First-principles data

At the PBEsol level, 4H-SiC (+4.5% (0001) biaxial strain) shows an energy difference ΔE with respect to the unstrained lattice of 70.46 meV per atom and a half-trace of the in-plane stress tensor (compression negative) of 22.12 GPa.
According to EAM (force field), Co₃Ni₄Cu₃ (space group P3m1) (ε_biax = -3% in the (0001) plane, all other strains zero) has an energy difference ΔE with respect to the unstrained lattice of 27.78 meV per atom and a half-trace of the in-plane stress tensor (compression negative) of -14.38 GPa.
According to PET-OMat-S (machine-learned potential), Si₂CGe (space group Cm) (-1.2% (010) biaxial strain) has an energy difference ΔE with respect to the unstrained lattice of 3.562 meV per atom and a half-trace of the in-plane stress tensor (compression negative) of -3.046 GPa.
According to PBE, LiCdPO₄ (space group I4̄) (-0.8% (110) biaxial strain) has an energy difference ΔE with respect to the unstrained lattice of 0.585 meV per atom and a half-trace of the in-plane stress tensor (compression negative) of -0.656 GPa.
According to PBEsol, GeSi₂N₄ (space group Pm) ([001]–[010] shear strain: +1.12%) has an energy difference ΔE with respect to the unstrained lattice of 0.372 meV per atom and a τ of 0.939 GPa.
According to GFN1-xTB (tight binding), Sn₆Ge₃Si (space group R3m) (+1.6% (0001) biaxial strain) has an energy difference ΔE with respect to the unstrained lattice of 4.451 meV per atom and a half-trace of the in-plane stress tensor (compression negative) of 1.375 GPa.
At the GFN1-xTB (tight binding) level, SnGe (space group I4̄m2) (ε_[110] = +1%, uniaxial) shows an energy difference ΔE with respect to the unstrained lattice of 0.764 meV per atom and a uniaxial stress (+ tensile, − compressive) of 1.161 GPa.
At the PBEsol level, Cu₂InGaSe₄ (space group I4̄) (ε_[001] = +3%, uniaxial) shows an energy difference ΔE with respect to the unstrained lattice of 2.787 meV per atom and a uniaxial stress (+ tensile, − compressive) of 1.392 GPa.
According to PBE, Mg₂PCl (space group R3m) (ε_biax = +2.4% in the (0001) plane, all other strains zero) has an energy difference ΔE with respect to the unstrained lattice of 9.548 meV per atom and a half-trace of the in-plane stress tensor (compression negative) of 2.341 GPa.
At the MACE-MPA-0 (machine-learned potential) level, PbCaRu2O6 (space group I-42m) (-3% uniaxial strain along [100]) shows an energy difference ΔE with respect to the unstrained lattice of 3.516 meV per atom and a uniaxial stress (+ tensile, − compressive) of -3.037 GPa.
According to PET-MAD-S 1.6 (machine-learned potential), Mg₃ZnCd₂S₃Se₃ (space group Cm) (uniaxial strain ∥ [010]: +3%, transverse dimensions constant) has an energy difference ΔE with respect to the unstrained lattice of 5.953 meV per atom and a uniaxial stress (+ tensile, − compressive) of 2.510 GPa.
According to PBE, In₃PAs₂ (space group P3m1) (-1.5% (0001) biaxial strain) has an energy difference ΔE with respect to the unstrained lattice of 5.176 meV per atom and a half-trace of the in-plane stress tensor (compression negative) of -1.795 GPa.